1. ScLuN$_{2}$ (space group R-3m): r2SCAN bulk elastic modulus 198 GPa
2. Ni$_{2}$NbSi$_{2}$ (space group I4/mmm): r2SCAN volume per atom 12.8 A^3/atom